First-principles data

Formula, Space group, System, Method, Inversion energy by r2SCAN (negative if inverted) [eV]
chalcopyrite cadmium tin diarsenide, No. 122, -, r2SCAN with spin-orbit coupling, -0.09
Rh2InTe, P21/c, -, r2SCAN with spin-orbit coupling, -0.05
Ni₆GaSn, No. 123, spins: c, r2SCAN with spin-orbit coupling, -0.36
hexagonal GST147, -, -, r2SCAN with spin-orbit coupling, 0.01
HgGeTe, No. 62, -, r2SCAN with spin-orbit coupling, -0.69
In2BiP, I-42d, -, r2SCAN with spin-orbit coupling, -0.68